Calculated properties

r2SCAN+rVV10 predicts that C15H8F3NO2 [Cc] has a NN C–H separation of 1.08 Å, a NN C–O separation of 1.21 Å, a NN C–F separation of 1.35 Å, a closest C–C contact distance of 1.38 Å and a NN C–N separation of 1.40 Å.
r²SCAN predicts that Ca5 Mg3 Sr1 [P6_3/mcm, No. 193] has a Sr 4d PDOS at EF (states/eV/Sr atom) of 1.07 and a Ca 3d PDOS at EF (states/eV/Ca atom) of 0.79.
r²SCAN gives Ba2YbCmO6 [Fm-3m, No. 225] a CBM effective mass of 0.69 m_e.
r²SCAN predicts that Hf2 P4 Sc1 Zr1 [P2/m, No. 10] has a Sc 3d PDOS at EF (states/eV/Sc atom) of 0.42, a Hf 5d PDOS at EF (states/eV/Hf atom) of 0.59, a Zr 4d PDOS at EF (states/eV/Zr atom) of 0.76 and a P 3p PDOS at EF (states/eV/P atom) of 0.11.
r²SCAN predicts that La2Pt [Cmc21] has a density of states at the Fermi level with spin-orbit coupling of 1.02 per eV per atom and an atomization energy per atom with SOC of 5.15 eV/atom.
r²SCAN predicts that Ga4 La3 Si2 [C2/m, No. 12] has an atomic volume of 22.9 Å^3/atom.
r²SCAN gives Pd1 Pt1 Zr2 [Pmn2_1, No. 31] a perceptual lightness L* of 76, a color coordinate a* of 1, a b* value of 7 and a CIELAB chroma of 7.
r²SCAN gives Pd2 Y1 Zn1 [Pmmn, No. 59] an yttrium 4d occupation number per atom of 2.1, an EF-referenced center of mass of the occupied Y 4d partial DOS of -2.63 eV, a palladium 4d occupation number per atom of 9.4, an EF-referenced center of mass of the occupied Pd 4d partial DOS of -3.30 eV, a zinc 3d occupation number per atom of 10 and an EF-referenced center of mass of the occupied Zn 3d partial DOS of -7.46 eV.
r²SCAN predicts that Ga1 Ir1 Zr1 [Pnma, No. 62] has a perceptual lightness L* of 76, a color coordinate a* of 1, a b* value of -2 and a CIELAB chroma of 2.
r²SCAN predicts that Ca1 Co1 Si2 [Cmcm, No. 63] has a width of the photon-energy range with hyperbolic dispersion of 0.00 eV and a mean ε2 over 800–2500 nm (interband only, no Drude term) of 22.
r²SCAN predicts that Ag1 F8 Ga1 Sr2 [C2/m, No. 12] has an atomic volume of 15.4 Å^3/atom.
r2SCAN+U predicts that Mg1 O6 V1 Y2 [C2/m, No. 12] has an incompressibility of 160 GPa.